Computed values

compound & space group & case & experiment & theory & result \\
\hline
BeGaLa & P-6m2, #187 & - & - & r2SCAN & calculated density 5.52 g cm⁻³; formation energy with respect to competing phases 120 meV atom⁻¹; cohesive energy per atom 3.91 eV atom⁻¹; N(EF) 0.70 per eV per atom \\
Hf2Mn3Mo & P6_3/mmc, #194 & - & - & r2SCAN & net magnetic moment μ 0.00 Bohr magnetons per atom \\
Fe3O6Sb & P-3, #147 & - & - & r²SCAN+U+rVV10 & net magnetic moment μ 0.00 Bohr magnetons per atom \\
bismuth (Bi) & I-43d, #220 & - & Bi (phase not stated): highest zone-centre phonon = 97 cm⁻¹ (single crystal, A1g mode, Raman spectroscopy) & r²SCAN+rVV10, harmonic & min ω_opt(Γ) (r2SCAN, < 0 if imaginary) 8 cm^-1; highest Γ-point phonon frequency without LO-TO splitting (r2SCAN) 77 cm^-1; minimum r2SCAN phonon frequency at cell-doubling zone-boundary points (negative if imaginary) 22 cm^-1; phonon ω_min (r2SCAN, negative if imaginary, else 0) 0 cm^-1; maximum phonon frequency (r2SCAN) 87 cm^-1; centre of gravity of the r²SCAN vibrational density of states 49 cm^-1 \\
B21Ca3F6Li5Rb & P4/mmm, #123 & temperature: 300 & - & Boltzmann equation in PET-MAD, on a structure that the potential relaxed and DFT didn't & average fractional linewidth Γ/ω at T = 300 K from the phonon BTE with an ML potential 5.40 %; off-diagonal share of the lattice thermal conductivity at 300 K in an MLIP-based BTE calculation 16.00 %; fractional four-phonon scattering rate Γ4/Γ_tot of heat-carrying phonons at 300 K from the Boltzmann transport equation (BTE) using an ML interatomic potential 9.0 %; κ-weighted median phonon MFP (MLIP, BTE, 300 K) 11.7 nm \\
Zr2TiN4 & P21/m & - & - & r2SCAN & calculated minimum direct energy gap 0.34 eV \\
niobium(III) oxide (Nb2O3) & R-3c, #167 & (11-20) surface plane & - & r2SCAN & vacuum work function 3.82 eV \\
As4Co3Ga4MnO12Sr8 & P-42m, #111 & - & - & r2SCAN & atomic volume 15.2 A^3/atom \\